the NiHfSi₂(100) surface (No. 129) (7.3 Å film) was studied in DFT-PBEsol, where its surface formation energy equals 2.1 J/m2.
Within HISS, the ZnCuMg₆(100) surface (No. 139) (11.0 Å film) (remark: doubtful: it includes the strain energy of another functional's geometry) is found to have a surface formation energy of 0.8 J/m2.
the BiSr₃S₄(100) surface (No. 139) (15.0 Å film) was studied in MACE-MPA-0 (machine-learned potential), where its surface formation energy equals 0.3 J/m2.
Within EAM (force field), the (110) surface of Fe3Co2Ni3 (P4mm) (3.4 Å film) is found to have a surface formation energy of 1.8 J/m2.